Calculated properties

* Sc5SiSe4S in C2/m, (001) biaxial strain, ε = -1%: v2-sregTM density of states within about 0.4 eV of the Fermi energy 0.241 states/eV per atom
* Hf2CoAl3 in P6_3/mmc: LDA (VWN) density of states within about 0.4 eV of the Fermi energy 0.960 states/eV per atom, highest spin moment of any atom 0.000 Bohr magnetons
* Ag5Au7Sb4O16 in P2: DFT (PBEsol) density of states within about 0.4 eV of the Fermi energy 0.195 states/eV per atom
* Ru3Al2Co7 in P3m1: DFT (PBEsol) density of states within about 0.4 eV of the Fermi energy 1.031 states/eV per atom, near-E_F spin polarization -22.94 %, highest spin moment of any atom 1.739 Bohr magnetons
* BaMg2 in C2/c: DFT (PBEsol) density of states within about 0.4 eV of the Fermi energy 0.940 states/eV per atom
* PdSiP2 in Ima2, with the lattice vectors of NiSiP2: r2SCAN meta-GGA density of states within about 0.4 eV of the Fermi energy 0.288 states/eV per atom
* Ti3Se5 in C2/c, uniaxial strain ∥ [010]: +3.6%, transverse dimensions constant: DFT (PBEsol) density of states within about 0.4 eV of the Fermi energy 0.671 states/eV per atom, strain energy 8.562 meV atom⁻¹, uniaxial stress σ (positive in tension) 4.211 GPa
* Al2TiN3 in Cmmm: r2SCAN meta-GGA density of states within about 0.4 eV of the Fermi energy 0.185 states/eV per atom, Hill shear modulus 213.0 GPa, Young's modulus (Voigt–Reuss–Hill average) 508.4 GPa, ν_VRH 0.194, polycrystalline longitudinal sound velocity 11.11 km s⁻¹, polycrystalline shear wave velocity 6.852 km s⁻¹
* In4Ga2N3As3 in P3m1, (0001) biaxial strain, ε = +1.5%: DFT (PBEsol) density of states within about 0.4 eV of the Fermi energy 0.147 states/eV per atom, strain energy 3.660 meV atom⁻¹, mean in-plane stress (negative in compression) 2.102 GPa
* BaZnIn in P63/mmc: MS-PBEl density of states within about 0.4 eV of the Fermi energy 0.594 states/eV per atom
* Ca3Fe2PbO9 in P-3m1: r2SCAN meta-GGA density of states within about 0.4 eV of the Fermi energy 0.131 states/eV per atom, near-E_F spin polarization 17.95 %, highest spin moment of any atom 2.755 Bohr magnetons
* SnCdGe2As4 in P1: HSE06 hybrid DFT density of states within about 0.4 eV of the Fermi energy 0.154 states/eV per atom
* VSn2PtS8 in P2/m, [100] axis strained uniaxially by -1.2%: vdW-DF-cx density of states within about 0.4 eV of the Fermi energy 0.302 states/eV per atom, near-E_F spin polarization 57.49 %, highest spin moment of any atom 1.197 Bohr magnetons
* Ag4ZnCdO8 in F-43m: r2SCAN meta-GGA (remark: doubtful: the cells may be in different spin or electronic states, so their differences needn't come from the stated change) density of states within about 0.4 eV of the Fermi energy 0.927 states/eV per atom
* La9Co2Sn3 in P-3m1: BLYP density of states within about 0.4 eV of the Fermi energy 0.905 states/eV per atom
* Au3CoSn3 in R-3: rev-vdW-DF2 density of states within about 0.4 eV of the Fermi energy 0.557 states/eV per atom, near-E_F spin polarization -29.31 %, highest spin moment of any atom 1.269 Bohr magnetons
* Ti2Co5NiAl4 in I4/mmm, +0.5% uniaxial strain along [001]: DFT (PBEsol) density of states within about 0.4 eV of the Fermi energy 0.689 states/eV per atom, strain energy 0.259 meV atom⁻¹, uniaxial stress σ (positive in tension) 0.738 GPa
* Ag10Te4SeS in C2, at a pressure of 6 GPa: SOGGA11 density of states within about 0.4 eV of the Fermi energy 0.371 states/eV per atom
* Ta4GaB in P4/mcc: DFT-LDA density of states within about 0.4 eV of the Fermi energy 0.479 states/eV per atom
* WV2MoSe8 in Cm: rev-vdW-DF2 density of states within about 0.4 eV of the Fermi energy 0.447 states/eV per atom
* molybdenum disilicide in Pnma: optB88-vdW density of states within about 0.4 eV of the Fermi energy 0.110 states/eV per atom
* W4ReMo3Sn4 in Amm2, (100) biaxial strain, ε = -0.75%: HSE06 hybrid DFT density of states within about 0.4 eV of the Fermi energy 0.307 states/eV per atom, strain energy 2.423 meV atom⁻¹, mean in-plane stress (negative in compression) -2.953 GPa
* C18H10F2N2O4 in P-1: DFT-LDA density of states within about 0.4 eV of the Fermi energy 0.080 states/eV per atom
* Sc3SbO3 in C2/m: r²SCAN-L density of states within about 0.4 eV of the Fermi energy 0.224 states/eV per atom